Computed values

When Ta5WN3 (Cm) ((100) in-plane biaxial strain of -1%) is calculated with SCAN, the density of states within about 0.2 eV of the Fermi level is 0.418 states/eV per atom.
We ran r²SCAN on Ni2Pd (P-6m2) and found that its density of states within about 0.2 eV of the Fermi level is 1.788 states/eV per atom, its spin polarisation near the Fermi level is -83.75 % and its largest spin moment on one atom is 0.879 μB.
When cubic Mn3Ga (Fm-3m) (uniaxial strain ∥ [110]: +4.5%, transverse dimensions constant) is calculated with GGA-PBE, the density of states within about 0.2 eV of the Fermi level is 0.877 states/eV per atom, the mean Fermi velocity is 1.675 10⁵ m/s and the largest spin moment on one atom is 2.899 μB. When unstrained Mn3Ga (D0_22, I4/mmm) is measured, the ordered moment is 3.29 μB (for Mn, 2b site, total magnitude, tilted 21 deg from c-axis, neutron diffraction).
When CoPtNi2Al4 (I4/mmm) (-1.5% biaxial strain in the (001) plane, other dimensions held) is calculated with GGA-PBEsol, the density of states within about 0.2 eV of the Fermi level is 0.531 states/eV per atom, the spin polarisation near the Fermi level is -21.86 % and the largest spin moment on one atom is 0.656 μB.
When VWN2 (Pmm2) (-1.6% uniaxial strain along [001]) is calculated with PBE+rVV10L, the density of states within about 0.2 eV of the Fermi level is 0.474 states/eV per atom, the mean Fermi velocity is 3.956 10⁵ m/s, the energy relative to the unstrained cell is 4.557 meV/atom and the uniaxial stress, positive in tension is -9.703 GPa.
We ran r²SCAN on LiZn7 (P-6m2) and found that its density of states within about 0.2 eV of the Fermi level is 0.171 states/eV per atom.
We ran r²SCAN on Ni3Cu3Al2 (P-4m2) and found that its density of states within about 0.2 eV of the Fermi level is 0.313 states/eV per atom.
When HfWN2 (P-6m2) (+6.75% shear strain between [0001] and [11-20]) is calculated with GGA-PBEsol, the density of states within about 0.2 eV of the Fermi level is 0.173 states/eV per atom and the mean Fermi velocity is 2.551 10⁵ m/s.
We ran GGA-PBE on HfW2MoN4 (P3m1) ([1-100], [11-20] shear strain component = +1.5%) and found that its density of states within about 0.2 eV of the Fermi level is 0.355 states/eV per atom, its energy relative to the unstrained cell is 1.304 meV/atom and its shear stress is 2.626 GPa.
When InPS2 (P-6m2) is calculated with GGA-PBE, the density of states within about 0.2 eV of the Fermi level is 0.304 states/eV per atom and the mean Fermi velocity is 6.801 10⁵ m/s.
We ran LDA on Cu3Au-type PdCu3 ((001) in-plane biaxial strain of +1%) and found that its density of states within about 0.2 eV of the Fermi level is 0.366 states/eV per atom, its energy relative to the unstrained cell is 0.981 meV/atom and its mean in-plane stress, positive in tension is 1.583 GPa.
We ran GGA-PBE on rock-salt TaC (Fm-3m) and found that its density of states within about 0.2 eV of the Fermi level is 0.321 states/eV per atom and its mean Fermi velocity is 9.452 10⁵ m/s.
We ran r²SCAN on NbC (P63/mmc) (under 10 GPa pressure) and found that its density of states within about 0.2 eV of the Fermi level is 0.415 states/eV per atom and its mean Fermi velocity is 6.329 10⁵ m/s.
We ran AM05 on Mn2GaSi (Pmn21) (no spin) and found that its density of states within about 0.2 eV of the Fermi level is 1.472 states/eV per atom.
When Si4C3Ge (Amm2) (-2% uniaxial deformation along [001]) is calculated with LDA, the density of states within about 0.2 eV of the Fermi level is 0.096 states/eV per atom.
When LaZrFe4Si4 (C2/m) is calculated with WC, the density of states within about 0.2 eV of the Fermi level is 0.784 states/eV per atom.